r2SCAN run on tetragonal intermetallic Ti5TaCo4 (110) [P4/mmm], 6.3 Å thick (remark: doubtful) finished: DOS near EF (about ±0.2 eV) = 0.672 states/eV per atom, spin polarisation near the Fermi level = -1.11 %, maximum atom-resolved spin moment = 1.355 μ_B
r2SCAN run on tetragonal ordered Cd0.25Hg0.25Zn0.5Te [P-4m2] finished: formation energy = -0.5 eV atom⁻¹